Calculated properties

- CrWN2 (#63): r²SCAN shear modulus 124.5 GPa, Young's modulus 323 GPa
- Nb5N4 (#8): r²SCAN density 7.83 g/cm³, energy above competing phases 87 meV/atom, cohesive energy 6.86 eV/atom, states at Fermi level 0.27 per eV per atom
- Sc4ZrN2 (#156): r²SCAN energy of formation -1.24 eV per atom
- CaMgFe2O5 (#63): r²SCAN+U shear modulus 94 GPa, Young's modulus 238 GPa
- LiFeSe2 (Cm): HSE calculated least direct gap 1.77 eV
- Ta2Co9Si(10-11) (#164): r²SCAN work function 4.46 eV
- Be7BO7N(10-10) (#156): r²SCAN (remark: may be polar) surface energy 1.73 J/m²
- Bi2O3 (bismuth(III) oxide) (#62): HSE calculated band gap 1.99 eV [observed: Bi2O3 (α, monoclinic, P21/c): band gap 2.85 eV]
- LiHo3S4 (#221): r²SCAN bulk modulus 94 GPa
- Ta2O2N (P21/m), no spin: r²SCAN energy of formation -2.12 eV per atom
- BaTi3Ga5 (#51): r²SCAN calculated band gap 0.00 eV
- Hg4PoTe3 (Cm): r²SCAN+rVV10 energy of formation -0.12 eV per atom
- Hf3O (#167): r²SCAN net moment 0.00 μB per atom
- BaAuP (#194): G0W0@HSE06 with spin-orbit coupling inversion energy by G0W0 (negative if inverted) -0.18 eV, margin of the class by G0W0 0.02 eV, lasting inversion energy by G0W0 0.00 eV
- ZrWSe4 (#149): r²SCAN+rVV10 energy of formation -1.09 eV per atom
- CaYMn2O6 (#26): r²SCAN density 5.18 g/cm³, energy above competing phases -2 meV/atom, cohesive energy 5.82 eV/atom, states at Fermi level 0.15 per eV per atom
- AlSi2C2N (#186): derived from diffusion Monte Carlo on cohesion (with LDA's fixed nodes) and from the RPA on formation and cohesion (on r²SCAN's orbitals) shortfall of the RPA's cohesive energy 0.35 eV per atom
- Mg7Mo2O10 (C2/m): r²SCAN+U energy of formation -2.65 eV per atom
- InS (indium monosulfide) (#12): r²SCAN+rVV10 energy of formation -0.63 eV per atom [observed: InS (Pnnm): formation enthalpy -133.9 kJ/mol (298 K)]
- CsAlSn4S10 (P-1): r²SCAN+rVV10 volume 25.9 Å³ per atom
- YCr2Se4 (#141): r²SCAN energy of formation -1.17 eV per atom
- Fe5Ir7 (#65): r²SCAN gain of a spin spiral over the lowest collinear order 0.0 meV per magnetic atom, angle from collinear of the spiral's nearest spins that turn 0.00 °, twist of the spin spiral 0 ° per nm
- CrTiTaS2 (#107): r²SCAN bulk modulus 69 GPa
- LiInSnSe4 (#24): HSEsol net moment 0.00 μB per atom
- MgGe2Se5 (Cc): r²SCAN+rVV10 density 4.23 g/cm³, energy above competing phases 157 meV/atom, cohesive energy 3.38 eV/atom
- Ca2YFe6P6 (I4/mmm): r²SCAN density 5.30 g/cm³, cohesive energy 4.56 eV/atom, states at Fermi level 0.393 per eV per atom
- Au2RuO5 (#65): r²SCAN volume 14.7 Å³ per atom
- Cs6LiTl5Sn7 (#1): r²SCAN density 5.68 g/cm³, energy above competing phases 50 meV/atom, cohesive energy 2.29 eV/atom
- AgAt (F-43m): r²SCAN+rVV10 calculated band gap 0.82 eV
- EuNi3N3 (Pmm2): r²SCAN volume 15.7 Å³ per atom
- KFeO2 (P212121): r²SCAN+U net moment 0.00 μB per atom
- MgZnScAlS5 (#156): QSGW with the vertex band gap by QSGW with the vertex 1.77 eV, least direct gap by QSGW with the vertex 2.69 eV